formula & symmetry & system & method & remark & result \\
\hline
the aqueous cleavage of the Ge-Si bond of GeH2(SiH3)-SiH3 (a cluster model of SiGe) by H2F3⁻ & - & 3 further explicit waters, etchant at 1 mol/L, direct path with no adduct & r²SCAN-D4/SMD//B3LYP-D4 & this method missed its lab check; the change with temperature is unreliable; ωB97M-V's barriers for Ge and SiGe are far above those from measured etch rates & log₁₀(k_TST/s⁻¹) per bond (80 °C, [etchant] = 1 M) -12.4 \\
orthorhombic Hf0.5Zr0.5O2 between TiN(111) electrodes with 5.6 more O per nm² & - & O atom (bonded to 2 Zr at 2.03 to 2.09 Å and 1 Hf at 2.05 Å; 3.8 Å into the orthorhombic Hf0.5Zr0.5O2 from the electrode's outer plane that the polarization points away from) in a stack & r²SCAN ΔSCF & atoms' shifts narrowly missed their lab check; one small model of the interface; the oxide has a head-to-head domain wall; the oxide's binding energies are probably too high & O 1s core-electron binding energy (CEBE) from the Fermi level, with one-line calibration to experiment 531.27 eV \\
aqueous reaction Si(NHSiH3)2(OH)-NHSiH3 + HF + H3O⁺ (Si–N cleavage, silicon nitride cluster model) & - & 3 further explicit waters, etchant at 1 mol/L, its parts already together, associative path & ωB97M-V/C-PCM//B3LYP-D4 & this method missed its lab check; ωB97M-V's Si-N barriers are far below those from measured etch rates & maximum Gibbs energy rise from the reactants or any minimum to a later transition state at 25 °C 26.5 kJ/mol; per-bond log10 TST rate (rate in s⁻¹) for 1 M preassociated etchant at T = 25 °C 8.2 \\
clean (111) surface of copper & - & reaction benzotriazole → C6H5N3* (with its ring open), 0.88 nm² cell, gas at 10 Pa & transition-state theory on r²SCAN+rVV10 & this method missed its lab check on sticking probabilities; the product can fall back, so it assumes a further step that takes 1 s; with estimated vibrations & log10 of the net turnover frequency in s⁻¹ at 150 °C, neglecting competing reactions -3.2; log10 of the net turnover frequency in s⁻¹ at 250 °C, neglecting competing reactions -5.1; log10 of the net turnover frequency in s⁻¹ at 350 °C, neglecting competing reactions -6.4; log10 of the net turnover frequency in s⁻¹ at 450 °C, neglecting competing reactions -7.4 \\
pseudomorphic Al/Mo(110) & - & - & PBEsol & the same calculation in r2SCAN+rVV10 missed its lab check on wetting; a layer relaxed to another structure in this method & layer 3 addition energy per atom, relative to the equilibrium bulk metal 0.06 eV \\
SiO2 (amorphous, dried, strained and exposed Si, free OH: 1.4/nm²) & - & C atom (in C5H7O2; bonded to 3 H and C; C-C 1.48 Å) of reacted acetylacetone (enol) (split into C5H7O2 (on Si) and H (on O)), coverage 0.69 per nm² & PBEsol ΔSCF on r²SCAN+rVV10 geometries & not checked against measurements; one small patch, and a learned potential made the glass; the surface is metastable, as it has a lower form; other products may be lower & C 1s BE shift from Hacac vapor (reference atom: C bonded to 3 H and C, heavy-neighbor distance 1.49 Å) 0.53 eV \\
LiAl3 & Pm-3m, no. 221 & v_Li center & r²SCAN & - & Ω_rel (supercell size: 108 sites) -5.0 Å³ \\
a-InGaZnO (In:Ga:Zn = 5:1:6) & - & In atom (bonded to 5 O; 3.22 Å from the defect) at interstitial H (charge -1; as a hydroxyl; nearest metals Zn at 2.5 Å, In at 2.6 Å, In at 2.6 Å, Ga at 2.7 Å and Zn at 2.9 Å) & r²SCAN & such values missed their lab check, which had only other elements; a learned potential made the glass; it may ionize in a larger cell; metals trap two of the electrons, and in HSE06 such forms are almost never as stable as charge +1 & C_Q (e²qQ/h) of ¹¹⁵In 221 MHz; electric-field-gradient (EFG) asymmetry η 0.66 \\
interstitial Ag atom in hydrogenated amorphous silicon containing 10 at.% hydrogen & - & charge 0, mean over cells & DD-PBE0 on r²SCAN geometries & not checked against measurements; a learned potential made the glass; charge or spin leaves the guest in some cells; a saddle is unconfirmed; an electronic state is unsure & migration barrier over 10 Å from the lowest-energy site 1.32 eV \\
pair of neutral F and Sb atoms in vacuum & - & lowest electronic state found, classical scattering by the repulsive part of the potential, by centre-of-mass energy & scalar-relativistic PBE0 & not checked against measurements & σm at 100 eV 3.24 Å²; σm at 300 eV 1.95 Å²; σm at 1000 eV 0.957 Å²; σm at 3000 eV 0.445 Å² \\
polar orthorhombic (Pca21) ZrO2 & - & clamped to the polar phase's (111) plane at +3% biaxial strain, in its own lowest orientation & LDA & not checked against measurements & energy relative to the polar o-phase (Pca2_1) film 0.0 meV per formula unit \\
α-PbO2-type polymorph of TiO2 with 1 substitutional Ba (Ti site) and 1 O vacancy per 12 TiO2 units & - & lowest arrangement found, stress-free, space group P1 & r²SCAN+rVV10 & not checked against measurements; the α-PbO2-type cell is probably only metastable; the α-PbO2-type cell is partly reconstructed; the α-PbO2-type cell's phonons weren't tested & average Ti–ligand bond length 1.915 Å; effective coordination number of Ti 5; average Ba–ligand bond length 2.671 Å; effective coordination number of Ba 8 \\
wurtzite BeO & P63mc & interstitial F, charge -1, no free-carrier scattering, 1e20 defects/cm³ & HSE06 (partly with r²SCAN force constants) + T-matrix and Boltzmann transport & the same calculation in r2SCAN missed its lab check on dopants that give free carriers; the defect's scattering is probably a little low & κL (⊥ c, 300 K) 152 W/mK; κph(300 K) along c 148 W/mK \\
adsorbed AlH2Cl on Al/Ni-terminated NiAl(110) & - & - & optB88-vdW//rev-vdW-DF2 & the same calculation in rev-vdW-DF2 missed its lab check on binding energies & harmonic Gibbs free energy of adsorption at 10 Pa and 200 °C -0.60 eV; harmonic Gibbs free energy of adsorption at 10 Pa and 300 °C -0.35 eV; harmonic Gibbs free energy of adsorption at 10 Pa and 400 °C -0.10 eV \\
amorphous In-Ga-Zn oxide (In:Ga:Zn = 2:3:1) & - & O atom (bonded to 3 Ga; 3.59 Å from the defect) at an O vacancy (charge 0; the missing O was bonded to 2 In and 1 Ga; nearest metals In at 2.2 Å, In at 2.3 Å, Ga at 2.9 Å, In at 3.0 Å and Zn at 3.4 Å) & HSE06 on r²SCAN geometries & such values missed their lab check; a learned potential made the glass; it may ionize in a larger cell & ¹⁷O quadrupolar coupling constant C_Q 5.68 MHz \\
gas-phase reaction MoO2Br2 + Si(OH)(OSiH3)3 → MoO2(OH)Br + SiBr(OSiH3)3 & - & second reactant: a molecular model of a lone silanol; surface modeled: silica & transition-state theory with Eckart tunneling on PBE0-D3(BJ)//ωB97X-D3(BJ) & not checked against measurements & log₁₀[k∞(100 °C)/(cm³ molec⁻¹ s⁻¹)] -28.5; log₁₀[k∞(200 °C)/(cm³ molec⁻¹ s⁻¹)] -26.1; log₁₀[k∞(300 °C)/(cm³ molec⁻¹ s⁻¹)] -24.5; log₁₀[k∞(400 °C)/(cm³ molec⁻¹ s⁻¹)] -23.4 \\
3C-carborundum & F-43m, no. 216 & La_Si center, neutral, 1 unpaired electron, 1e20 defects/cm³, 300 K, relaxation-time approximation & r²SCAN + T-matrix and Boltzmann transport & this method missed its lab check; leaves out scattering by the defect's spin or reorientation; may not be converged in the phonon mesh & vibrational frequency below which modes carry 50% of the phonon heat flux 6.3 THz; phonon mean free path at 50% cumulative thermal conductivity 88 nm \\
cyclo[CH(O)CHCH2CHCHCH]_ad + O_ad → cyclo[CCH(O)CHCHCHCH2]_ad + OH_ad on the (211) surface of Rh & - & - & rev-vdW-DF2 & this method missed its lab check & activation energy Ea (reference: reactants adsorbed separately) 1.07 eV \\
single Pt atom on freestanding GaS monolayer with one S vacancy in the top S layer & - & where it lands from above & r²SCAN+rVV10 & this method missed its lab check & height above the mid-plane of the sheet 2.48 Å \\
one H trapped in an O vacancy in amorphous InGaZnO4 & - & mean over sites & HSE06 (relaxed in HSE06) & a learned potential made the glass; not checked against measurements; the RPA puts such levels lower in energy; leaves out sites that trap nothing, so probably too deep for the whole film; some of its traps are shallow in r2SCAN, and may ionise in a larger cell & Ec − ε(1−/1+) -0.77 eV; energy of the conduction band minimum relative to the (+1/-1) transition level, after any downhill hop at each charge -0.84 eV \\
rhodium aluminide (RhAl) & Pm-3m, no. 221 & freestanding 1.05-nm-thick (110)-oriented thin film, 5 atomic layers, with 8 F atoms/nm² adsorbed in an ordered layer on the top face, 300 K, current along [1-10] & r²SCAN & not checked against measurements & width-normalized ballistic conductance 5.09 G₀/nm; ballistic conductance normalised to cross-sectional area 0.375 ×10¹⁵ S/m²; ballistic conductance per unit area relative to bulk 0.911; relative conductivity σ/σ_bulk (constant-τ approximation, same τ for both) 0.600; G_bal/G_bal,clean along the same crystal direction 0.968 \\
the reaction 5 RhF6(g) + 13 SiH3CH3(g) → Rh5Si3(s) + 10 SiF3CH3(g) + 39/2 H2(g) + 3 CH3(g) & - & - & r²SCAN+rVV10//rev-vdW-DF2 & this method missed its lab check, putting depositions too far uphill & ZPE-uncorrected reaction energy (electronic energies only) -80.78 eV; reaction free energy ΔG(T = 200 °C, pi = 1 bar for each gas) -89.32 eV; reaction free energy ΔG(T = 300 °C, pi = 1 bar for each gas) -90.93 eV; reaction free energy ΔG(T = 400 °C, pi = 1 bar for each gas) -92.57 eV \\
the gas-phase dissociative ionization e⁻ + GeH2Cl2 → GeHCl2 + H⁺ + 2 e⁻ & - & - & B2GP-PLYP-D3(BJ)//ωB97X-D3(BJ) & not checked against measurements & thermochemical reaction threshold ΔE(0 K) 16.93 eV \\
hydroxylated α-Al2O3(0001) slab carrying 15.3 bridging OH groups per square nanometer of surface & - & Ga atom (in C4H10Ga; bonded to 2 C, and to 2 O of the surface) of the adsorbed product of the step O-H* + GaEt3 → O-GaEt2* + C2H6, coverage 0.73 per nm² & PBEsol ΔSCF on r²SCAN+rVV10 geometries & its lab check passed, but had no case like this; its calibration, in a metal, may not carry over; the product may have lower forms & Ga 2p3/2 XPS peak position on a binding-energy scale zeroed at the adsorbate-free surface's vacuum level and calibrated with one measured line 1120.58 eV \\